DFT results

V_S + Cl near the interface of amorphous SiO2 on single-layer MoS2, defect depth 1.5 Å from interface 1, host monolayer MoS2
functional: r²SCAN+rVV10
remark: one site in one model; a broken-symmetry spin state; not checked against measurements
binding energy of Cl relative to a free Cl atom (positive if bound), charge state -1 before and after binding: 2.78 eV
Eb relative to an isolated Cl atom (positive if bound), EF at the conduction-band minimum of monolayer MoS2: 2.92 eV